Calculated properties

compound, space group, functional, result
InN, P63mc, "the study of doping limits (r²SCAN, against HSE06's band edges)", p-type doping limit above the VBM 0.09 eV; EC − EF at the n-type doping limit -3.07 eV
Hf12Ti35Ru, Pm, r²SCAN, E_form 0.02 eV/atom